First-principles data

With r2SCAN+rVV10, we obtain for LaB9 (P-3m1) a bulk modulus of 163 GPa.
With r2SCAN+rVV10, we obtain for Lu2SeS2 (Immm) a bulk modulus of 59 GPa.
With r2SCAN+rVV10, we obtain for natisite-type Li2TiGeO5 a bulk modulus of 107 GPa.
With r2SCAN+rVV10, we obtain for CdZn3Ga4Sb4Te4 (R3m) a bulk modulus of 52 GPa.